Simulation summary

* wolframite-type MgWO<sub>4</sub> in #13, selenium atom occupying a tungsten lattice site, 1 of 8 replaced: vdW-DF-cx (remark: doubtful: it includes the strain energy of another functional's geometry) substitution energy E<sub>sub</sub> 9.18 eV